r2SCAN meta-GGA predicts that Ta₂Nb₂W₃As₂ (I4/mmm) has a net spin moment of 0.0 Bohr magnetons per atom.
r2SCAN meta-GGA predicts that Hf3Re2In (P4/mmm) has a net spin moment of 0.0 Bohr magnetons per atom.
r2SCAN meta-GGA predicts that Mn₂FeAu₂ (I4/mmm) has a net spin moment of 0.0 Bohr magnetons per atom.
r2SCAN+rVV10 predicts that Ta₂Co₂GaSb (I-42d) has a net spin moment of 0.0 Bohr magnetons per atom.
r2SCAN+rVV10 gives Rb4CdW2O6F6 (R-3m) a net spin moment of 0.0 Bohr magnetons per atom.
r2SCAN meta-GGA gives Cr₄ReB₃ (I4/mcm) a net spin moment of 0.0 Bohr magnetons per atom.
r2SCAN meta-GGA predicts that cubic antiperovskite Na₃OI has a net spin moment of 0.0 Bohr magnetons per atom.
r2SCAN meta-GGA predicts that RuIrSn₈ (C222) has a net spin moment of 0.0 Bohr magnetons per atom.
r2SCAN+U gives ZnFe₂(AsO₄)₂(OH)₂ (P2₁/c) a net spin moment of 0.0 Bohr magnetons per atom.
HSE06 hybrid DFT predicts that Pb₁₆PtZr₁₆O₄₇ (P1) has a net spin moment of 0.0 Bohr magnetons per atom.
r2SCAN meta-GGA predicts that GaZr₄Sn₃Te₂Se₂ (P2₁/m) has a net spin moment of 0.0 Bohr magnetons per atom.
r2SCAN meta-GGA predicts that Li₃Pr₃W₂O₁₂ (Ia-3d) (remark: 4f moments left out) has a net spin moment of 0.0 Bohr magnetons per atom.
GGA-PBEsol predicts that Na4Sb2O5 (Cm) has a net spin moment of 0.0 Bohr magnetons per atom.
r2SCAN meta-GGA gives BaCaZn (P-3m1) (remark: the magnetic order is undecided) a net spin moment of 0.1 Bohr magnetons per atom.
r2SCAN meta-GGA predicts that Zr₃PS₄ (P6₃/mmc) has a net spin moment of 0.0 Bohr magnetons per atom.
r2SCAN meta-GGA gives Ag₄Au₄As (I4/mmm) a net spin moment of 0.0 Bohr magnetons per atom.